Crystal	Space group	Case	Functional	Remark	⁹¹Zr anisotropic hyperfine coupling constant b (A∥ = a + 2b) [MHz]
monoclinic zirconia	P2_1/c, #14	Si(Zr)-Si(Zr) associate, charge -1, spin 1/2, about C1 symmetry, nucleus: Zr with 7 O at 2.03 to 2.31 Å, 5.79 Å from the atom with the most spin	hybrid DFT (HSE06)	hardly checked against measurements for such a metal; this charge is never the stable one; the orbital term is left out, and may be large; the isotropic part lacks core polarization	0.57